## low-density amorphous InGaZnO₄ (4.75 g/cm³), In atom (with a share of the trapped electrons; neighbours O at 2.04, 2.10 and 2.10 Å; nearest metal Zn at 2.79 Å; 1.73 Å from the defect) at an O vacancy (charge 0; the missing O was bonded to 2 In and 1 Ga; nearest metals In at 1.7 Å, Ga at 1.7 Å, In at 1.8 Å, Zn at 3.4 Å and In at 3.8 Å)
DFT (r2SCAN) results
remark: such values missed their lab check, which had only other elements; a learned potential made the glass
¹¹⁵In C_Q: 229 MHz
ηQ: 0.35

## amorphous phase of In-Ga-Zn-O with 10:1:1 cation stoichiometry, In atom (neighbours O at 2.14, 2.19, 2.19, 2.21 and 2.28 Å; H at 1.82 Å; nearest metal Ga at 3.12 Å; 1.82 Å from the defect) at interstitial H (charge -1; as H on metal; nearest metals In at 1.8 Å, In at 2.1 Å, In at 2.9 Å, In at 2.9 Å and In at 3.2 Å)
HSE06 on r2SCAN geometries results
remark: such values missed their lab check, which had only other elements; a learned potential made the glass; usually not the lowest form at this charge
¹¹⁵In C_Q: -253 MHz
ηQ: 0.46

## amorphous phase of In-Ga-Zn-O with 1:1:2 cation stoichiometry, In atom (with a share of the trapped electrons; neighbours O at 2.11, 2.23, 2.24, 2.32 and 2.32 Å; nearest metal In at 2.86 Å; 3.62 Å from the defect) at an O vacancy holding one H (charge -1; as H on metal; the missing O was bonded to 1 In and 2 Zn; nearest metals Zn at 1.9 Å, Zn at 2.3 Å, Zn at 2.9 Å, In at 2.9 Å and Zn at 3.3 Å)
HSE06 on r2SCAN geometries results
remark: such values missed their lab check, which had only other elements; a learned potential made the glass; it may ionize in a larger cell; metals trap two of the electrons, and in HSE06 such forms are almost never as stable as charge +1; includes a lasting rearrangement of the glass
¹¹⁵In C_Q: 146 MHz
ηQ: 0.39

## amorphous phase of In-Ga-Zn-O with 2:1:1 cation stoichiometry, In atom (bonded to 5 O; 3.97 Å from the defect) at an O vacancy (charge 0; the missing O was bonded to 1 In, 1 Ga and 1 Zn; nearest metals Ga at 1.5 Å, In at 1.7 Å, Zn at 2.0 Å, Ga at 3.1 Å and Zn at 3.5 Å)
HSE06 on r2SCAN geometries results
remark: such values missed their lab check, which had only other elements; a learned potential made the glass
¹¹⁵In C_Q: 192 MHz

## amorphous phase of In-Ga-Zn-O with 4:1:1 cation stoichiometry, In atom (bonded to 6 O at 2.07 to 2.43 Å), defect-free, quenched sample 1
DFT (r2SCAN) results
remark: such values missed their lab check, which had only other elements; a learned potential made the glass
¹¹⁵In C_Q: 258 MHz
ηQ: 0.88

## amorphous phase of In-Ga-Zn-O with 5:1:3 cation stoichiometry, In atom (bonded to 6 O; 3.90 Å from the defect) at interstitial H (charge -1; as H on metal; nearest metals Zn at 1.7 Å, Zn at 1.8 Å, Zn at 1.9 Å, In at 3.3 Å and In at 3.3 Å)
LAK on r2SCAN geometries results
remark: such values missed their lab check, which had only other elements; a learned potential made the glass; usually not the lowest form at this charge
¹¹⁵In C_Q: 164 MHz

## In₂O₃ with an amorphous structure, In atom (bonded to 5 O; 2.92 Å from the defect) at an O vacancy holding one H (charge -1; as H on metal; the missing O was bonded to 3 In; nearest metals In at 1.8 Å, In at 1.9 Å, In at 2.2 Å, In at 3.5 Å and In at 3.5 Å)
DFT (r2SCAN) results
remark: such values missed their lab check, which had only other elements; a learned potential made the glass; it may ionize in a larger cell; metals trap two of the electrons, and in HSE06 such forms are almost never as stable as charge +1
¹¹⁵In C_Q: -241 MHz
ηQ: 0.49

## a-InZnO (In:Zn = 1:1), In atom (neighbours O at 2.08, 2.15, 2.16 and 2.19 Å; H at 1.85 Å; nearest metal Zn at 2.97 Å; 1.85 Å from the defect) at an O vacancy holding two H (charge +2; as one H on metal and a hydroxyl; the missing O was bonded to 2 In and 1 Zn; nearest metals Zn at 1.9 Å, In at 2.0 Å, In at 2.3 Å, In at 3.2 Å and In at 3.4 Å)
LAK on r2SCAN geometries results
remark: such values missed their lab check, which had only other elements; a learned potential made the glass
¹¹⁵In C_Q: 104 MHz
ηQ: 0.35